Hg2SSe [Pmc21], (110)-oriented surface, film thickness 7.4 Å; DFT (PBEsol); mean distance to the nearest neighbour 2.506 Å; distance between the film's outermost nuclei 5.546 Å; shortest distance between two atoms 2.423 Å
InGaO3 [R32], In-site Mo, substitution level 1/8; DFT (PBEsol); net spin moment of the cell 2.926 μB
Sn5C3 [P-43m], Si substituting for C, 16.7% Si; DFT (PBEsol); mean distance from the doped site to its 4 nearest neighbours 2.577 Å; change in volume per atom 6.459 %
ZnHgSTe [R3m], Te-site As, dopant: As, 25%; DFT (PBE); lattice constant a 4.226 Å; lattice constant c 21.03 Å; mean distance from the doped site to its 4 nearest neighbours 2.493 Å; change in volume per atom -3.268 %
As2Se3 [C2/m]; HSE06@PBE; theoretical band gap 1.14 eV; vs experiment: As2Se3 (amorphous): optical gap 1.76 eV (300 K, liquid quenched)
CsCNS [Pnma], (100) surface, 4.0 Å film; DFT (PBEsol); ionization energy 5.88 eV
Zn3SSe2 [P3m1], (11-20)-oriented surface, film thickness 8.0 Å; DFT (LDA); theoretical band gap 2.13 eV
MoN [P63/mmc], neutral vacancy on the N sublattice, periodic cell with 32 atoms; DFT (PBE); density of states within about 0.4 eV of the Fermi level 0.448 states/eV per atom
SnO2, thin film exposing the (100) face, film thickness ~7 Å; PBE0@PBE; electron affinity 6.06 eV
MgSnSSe [R3m], (11-20) surface, 3.9 Å film; DFT (LDA); mean distance to the nearest neighbour 2.484 Å; distance between the film's outermost nuclei 2.035 Å; shortest distance between two atoms 2.415 Å
Cs2O [R-3m], (11-20)-oriented surface, film thickness 4.3 Å; PBE+D3(BJ) (remark: doubtful: it includes the strain energy of another functional's geometry); surface energy 0.16 J/m2
SnGe [P63mc], (10-10)-oriented surface, hydrogen-terminated film, 7.4 Å thick; DFT (LDA); ionization energy 4.62 eV